Q: What does HSE06 give for the Nb-Sc pair (Nb$_{\mathrm{Hf}}$–Sc$_{\mathrm{Hf}}$) in baddeleyite-type HfO$_{2}$ (charge -1, spin 1/2, about C1 symmetry, nucleus: Hf with 7 O at 2.02 to 2.26 Å, 3.39 Å from the atom with the most spin) (remark: hardly checked against measurements for such a metal; the isotropic part lacks core polarization)?
A: The principal ¹⁷⁷Hf hyperfine value (smallest in size) is 24.0 MHz, the principal ¹⁷⁷Hf hyperfine value (middle in size) is 24.9 MHz and the principal ¹⁷⁷Hf hyperfine value (largest in size) is 26.1 MHz.